{"formula": "bixbyite In2O3", "sg": "Ia-3", "case": "interstitial O, charge +1, spin 1/2, about C1 symmetry, nucleus: In with 5 O at 2.07 to 2.20 Å, 2.92 Å from the atom with the most spin", "xc": "DD-PBE0 on HSE06 geometries", "remark": "the isotropic part lacks core polarization", "isotropic part of the ¹¹⁵In hyperfine interaction [MHz]": -3.79, "¹¹⁵In dipolar hyperfine coupling T (A∥ = A_iso + 2T) [MHz]": 1.80}
{"formula": "structurally rearranged NH₂- and NH-functionalized amorphous Si₃N₄ that has adsorbed 6.9 HCl molecules per square nanometer", "case": "surface area of 1.16 nm² per cell", "xc": "r2SCAN+rVV10", "remark": "a rebuilt layer, which a real surface needn't reach; one patch of a glass that a learned potential made", "average Bader charge, before surface modification, on surface N atoms that receive 2 added H [e]": -1.98, "⟨q_Bader⟩ after modification, surface N coordinated by 2 added H [e]": -1.44, "average backbond length to Si before the modification for surface N bound to 2 of the added H (intact backbonds only) [Å]": 1.745, "dbb(N–Si), mean over intact back bonds, after modification, surface N bonded to 2 added H [Å]": 1.832}